{"formula": "Cd3Be2STe4", "sg": "Cm", "case": "+1.5% shear strain between [010] and [100]", "xc": "HISS", "remark": "doubtful", "hole effective mass (harmonic mean over directions) [mₑ]": 0.337}
{"formula": "Ge2ZrSnO6", "sg": "Pm", "xc": "PBE0@PBE", "calculated minimum direct energy gap [eV]": 4.763}
{"formula": "Cs3TaO2S2", "sg": "Imm2", "xc": "vdW-DF3-opt1", "remark": "doubtful", "hole effective mass (harmonic mean over directions) [mₑ]": 2.818}
{"formula": "rhenium hexachloride", "sg": "P-31m", "case": "+1% (0001) biaxial strain", "xc": "r2SCAN+rVV10", "volume [Å^3/atom]": 24.0}
{"formula": "Cu4Co3IrTe8", "sg": "R-3m", "xc": "SevenNet-l3i5 (machine-learned potential)", "lowest zone-centre optic mode frequency (negative when imaginary) [1/cm]": -66.77}
{"formula": "MnPt2Co", "sg": "I4/mmm", "xc": "r2SCAN-L", "remark": "not the ground state", "net magnetic moment μ [μ_B/atom]": 1.46}
{"formula": "C4H3IN2", "sg": "P21/c", "case": "on the lattice of C4H3BrN2", "xc": "rVV10", "nearest-neighbor distance averaged over all atoms [Å]": 1.274, "avg. 1NN shell distance (I site) [Å]": 2.106}
{"formula": "NaBaHgSb", "sg": "F-43m", "xc": "HSE06", "calculated energy gap [eV]": 1.24}
{"formula": "In5P2BiSb2", "sg": "R3m", "xc": "SevenNet-0 (machine-learned potential)", "c44 [GPa]": 11.89, "VRH Poisson's ratio": 0.358, "speed of sound (longitudinal, polycrystalline) [km/s]": 3.085, "transverse sound velocity vt of the polycrystalline aggregate [km/s]": 1.450, "Debye temperature from elastic wave velocities [K]": 151.6}
{"formula": "Nb4O5", "sg": "P42/nmc", "case": "-1.6% biaxial strain in the (110) plane", "xc": "r2SCAN", "density of states N(E) averaged over approximately EF ± 0.4 eV [states/eV per atom]": 0.269, "E_strained − E_unstrained [meV/atom]": 9.181, "average in-plane stress (σxx + σyy)/2 (tensile > 0) [GPa]": -7.639}
{"formula": "americium phosphide", "sg": "R-3m", "xc": "LDA", "remark": "not the ground state", "net magnetic moment μ [μ_B/atom]": 0.00}
{"formula": "ZrNi4Sb", "sg": "F-43m", "case": "-1.2% (001) biaxial strain", "xc": "SOGGA", "calculated energy gap [eV]": 0.00}